| compound | space group | functional | remark | result |
|---|---|---|---|---|
| W2RuNi | I4/mmm | GGA-PBEsol | - | second-order elastic constant C13 222.0 GPa; second-order elastic constant C33 483.1 GPa; second-order elastic constant C44 180.3 GPa; νH 0.304; longitudinal acoustic velocity (polycrystalline average) 5.575 km/s; polycrystalline transverse sound velocity 2.955 km/s |
| Rb2AgAuH6 | I4/mmm | GGA-PBEsol | - | second-order elastic constant C13 12.95 GPa; second-order elastic constant C33 30.09 GPa; second-order elastic constant C44 14.73 GPa; νH 0.222; longitudinal acoustic velocity (polycrystalline average) 2.514 km/s; polycrystalline transverse sound velocity 1.502 km/s |
| ordered Cs0.5K0.5NaTe | P-3m1 | GGA-PBEsol | - | second-order elastic constant C13 8.15 GPa; second-order elastic constant C33 20.08 GPa; second-order elastic constant C44 9.94 GPa; νH 0.223; longitudinal acoustic velocity (polycrystalline average) 2.885 km/s; polycrystalline transverse sound velocity 1.723 km/s |
| SrMgAuAg | R3m | GGA-PBEsol | - | second-order elastic constant C13 23.96 GPa; second-order elastic constant C33 51.89 GPa; second-order elastic constant C44 18.38 GPa; νH 0.285; longitudinal acoustic velocity (polycrystalline average) 3.218 km/s; polycrystalline transverse sound velocity 1.764 km/s |
| NiAgCu2 | I4/mmm | GGA-PBEsol | - | second-order elastic constant C13 150.8 GPa; second-order elastic constant C33 199.8 GPa; second-order elastic constant C44 83.33 GPa; νH 0.356; longitudinal acoustic velocity (polycrystalline average) 4.906 km/s; polycrystalline transverse sound velocity 2.319 km/s |
| Mg2Fe3P | R-3m | GGA-PBEsol | not the ground state | second-order elastic constant C13 73.47 GPa; second-order elastic constant C33 290.4 GPa; second-order elastic constant C44 79.84 GPa; largest local spin magnetic moment μ_spin 1.632 μ_B; νH 0.240 |
| Co2PdNi | P-6m2 | GGA-PBEsol | - | second-order elastic constant C13 137.2 GPa; second-order elastic constant C33 385.2 GPa; second-order elastic constant C44 70.25 GPa; largest local spin magnetic moment μ_spin 1.792 μ_B; νH 0.321; longitudinal acoustic velocity (polycrystalline average) 5.814 km/s |
| YPt2Cu | I4/mmm | GGA-PBEsol | - | second-order elastic constant C13 134.7 GPa; second-order elastic constant C33 231.1 GPa; second-order elastic constant C44 64.75 GPa; νH 0.347; longitudinal acoustic velocity (polycrystalline average) 4.133 km/s; polycrystalline transverse sound velocity 2.002 km/s |
| NaLi2AcP2 | P-3m1 | GGA-PBEsol | - | second-order elastic constant C13 25.92 GPa; second-order elastic constant C33 94.90 GPa; second-order elastic constant C44 46.51 GPa; νH 0.184 |
| ZrAuCu | I4mm | GGA-PBEsol | - | second-order elastic constant C13 132.0 GPa; second-order elastic constant C33 246.5 GPa; second-order elastic constant C44 59.41 GPa; νH 0.388 |
| InAlSe3 | R3m | r2SCAN+D3(BJ) | - | second-order elastic constant C13 14.82 GPa; second-order elastic constant C33 43.36 GPa; second-order elastic constant C44 9.86 GPa; νH 0.278 |
| Fe6PtPdNi2 | P4mm | GGA-PBEsol | - | second-order elastic constant C13 171.3 GPa; second-order elastic constant C33 265.9 GPa; second-order elastic constant C44 108.2 GPa; largest local spin magnetic moment μ_spin 2.850 μ_B; νH 0.319 |
| ordered In0.2Al0.8P0.6Sb0.4 | R3m | GGA-PBEsol | - | second-order elastic constant C13 36.43 GPa; second-order elastic constant C33 130.9 GPa; second-order elastic constant C44 29.24 GPa; νH 0.279; hardness (Vickers, empirical estimate) 5.167 GPa; longitudinal acoustic velocity (polycrystalline average) 5.452 km/s |
| Fe4CoPd2Ni | P4mm | GGA-PBEsol | - | second-order elastic constant C13 180.1 GPa; second-order elastic constant C33 277.8 GPa; second-order elastic constant C44 119.3 GPa; largest local spin magnetic moment μ_spin 2.915 μ_B; νH 0.320; longitudinal acoustic velocity (polycrystalline average) 5.749 km/s |
| Fe4CoGa | P4/mmm | GGA-PBEsol | - | second-order elastic constant C13 175.0 GPa; second-order elastic constant C33 266.4 GPa; second-order elastic constant C44 125.2 GPa; largest local spin magnetic moment μ_spin 2.590 μ_B; νH 0.317; longitudinal acoustic velocity (polycrystalline average) 5.799 km/s |
| Ti2NbPd | P4/mmm | GGA-PBEsol | - | second-order elastic constant C13 116.4 GPa; second-order elastic constant C33 226.2 GPa; second-order elastic constant C44 68.35 GPa; νH 0.345; longitudinal acoustic velocity (polycrystalline average) 5.479 km/s; polycrystalline transverse sound velocity 2.666 km/s |